Computed values

Ag₃Al [P-6m2, No. 187], (11-20) slab, 8.7 Å film; HISS (remark: doubtful: it includes the strain energy of another functional's geometry); surface energy 1.0 J/m²